Computed values

We ran r²SCAN with spin–orbit coupling on MgFePt2 [No. 123] and found that its Fe orbital moment for magnetization along the c axis is 0.067 μ_B and its orbital moment μ_L of Fe for spins parallel to the a axis is 0.041 μ_B.